Simulation summary

Zr2Rh6B (zirconium rhodium boride) (space group No. 225) was studied in LDA, where its DOS near EF (about ±0.2 eV) equals 0.625 states/eV per atom.
Zr2TiSi6 (space group C222) was studied in r2SCAN+rVV10, where its DOS near EF (about ±0.2 eV) equals 0.405 states/eV per atom.
Within LDA, intermetallic CuIn2 (space group No. 225) is found to have a DOS near EF (about ±0.2 eV) of 0.321 states/eV per atom and a mean carrier speed at the Fermi energy of 12.96 10⁵ m/s.
Within TPSS, intermetallic LaScAl2 (space group No. 225) (on the lattice of LaScZn2) is found to have a DOS near EF (about ±0.2 eV) of 0.403 states/eV per atom and a mean carrier speed at the Fermi energy of 4.308 10⁵ m/s.